Q: What does LDA give for PNSe (space group P3₂, no. 145)?
A: The electron band mass is 1.11 mₑ.

Task: estimate the TM result for La₂O₂Te (space group P3̄m1, no. 164).
Answer: electron band mass 0.62 mₑ

Task: estimate the GGA-PBEsol result for SnGeHfO₆ (space group P312, no. 149).
Answer: electron band mass 0.26 mₑ

Task: estimate the rVV10 result for ZnAt₂ (space group P4₂/nmc, no. 137).
Answer: electron band mass 0.11 mₑ

Q: What does WC give for Li₃ClI₂ (space group Imm2, no. 44)?
A: The electron band mass is 0.39 mₑ.

Q: What does r2SCAN+D3(BJ) give for Sb₃AsO₄F₄ (space group P1, no. 1) (remark: doubtful)?
A: The electron band mass is 0.83 mₑ.

Task: estimate the MS0 result for ordered Ga₀.₈Al₀.₂Sb₀.₈As₀.₂ (space group I4̄m2, no. 119).
Answer: electron band mass 0.03 mₑ

Q: What does r²SCAN give for RbBrF₂ (space group R3̄m, no. 166)?
A: The electron band mass is 1.16 mₑ.

Task: estimate the r²SCAN result for ScGa₄YN₆ (space group P3m1, no. 156).
Answer: electron band mass 0.23 mₑ

Q: What does N12 give for BiSO₃F (space group P2₁/m, no. 11) (remark: doubtful)?
A: The electron band mass is 0.75 mₑ.

Q: What does r2SCAN-L give for SnCdO₃ (space group P2₁/m, no. 11)?
A: The electron band mass is 0.21 mₑ.

Task: estimate the LDA result for AgNaO₂ (space group C2/c, no. 15) (remark: doubtful).
Answer: electron band mass 1.47 mₑ

Task: estimate the r2SCAN+D3(BJ) result for Mg4InGaSb2N8 (space group Pm).
Answer: electron band mass 0.18 mₑ

Task: estimate the HSE result for AuLa₂LiO₂Te₂ (space group P4̄m2, no. 115).
Answer: electron band mass 2.38 mₑ

Task: estimate the GGA-PBEsol result for HfZnIn₂N₄ (space group Pm, no. 6).
Answer: electron band mass 0.16 mₑ

Q: What does WC give for ordered RbLi₂P₀.₅Sb₀.₅ (space group Pmm2, no. 25)?
A: The electron band mass is 0.23 mₑ.

Task: estimate the HSE06+D3(BJ) result for Hg₃GeSe₄ (space group C2, no. 5) (remark: doubtful).
Answer: electron band mass 0.54 mₑ

Q: What does rVV10 give for ZrSe2Cl2 (space group P-1) (remark: doubtful)?
A: The electron band mass is 1.54 mₑ.

Task: estimate the r²SCAN result for HfGaInMgO₆ (space group R3, no. 146).
Answer: electron band mass 0.36 mₑ

Task: estimate the HISS result for Zn₂HgS₂Te (space group P3m1, no. 156).
Answer: electron band mass 0.12 mₑ

Q: What does optB88-vdW give for GeSn₂Se₆ (space group C2/m, no. 12) (remark: doubtful: the gap is so narrow that the bands may be inverted)?
A: The electron band mass is 0.34 mₑ.

Q: What does r²SCAN give for Al₂CO (space group I4̄2d, no. 122)?
A: The electron band mass is 0.38 mₑ.

Q: What does r²SCAN give for LuGe₂TaO₈ (space group I4̄, no. 82)?
A: The electron band mass is 1.67 mₑ.

Q: What does r²SCAN give for Cd2Mg3ZnTe6 (space group P1)?
A: The electron band mass is 0.16 mₑ.

Q: What does r²SCAN give for Rb2KNbO4 (space group I-42m)?
A: The electron band mass is 0.61 mₑ.

Task: estimate the HLE16 result for Mg3ZnGe2O8 (space group R-3m).
Answer: electron band mass 0.38 mₑ

Task: estimate the PBEsol+D3 result for Al₂GaP₂Sb (space group I4̄m2, no. 119).
Answer: electron band mass 0.35 mₑ

Q: What does mBJ give for SnMgPAs (space group Cc, no. 9)?
A: The electron band mass is 0.17 mₑ.

Task: estimate the LDA+SOC result for Al₆PAs₄Sb (space group P3m1, no. 156) (remark: doubtful: the gap is so narrow that the bands may be inverted).
Answer: electron band mass 0.18 mₑ

Q: What does MGGAC give for CdCsAs (space group P4/nmm, no. 129)?
A: The electron band mass is 0.28 mₑ.

Task: estimate the HSE result for Cd2SiGePSbAs2 (space group P1).
Answer: electron band mass 0.08 mₑ

Q: What does r²SCAN give for ordered Mg₀.₈Zn₀.₂Se (space group R3m, no. 160)?
A: The electron band mass is 0.20 mₑ.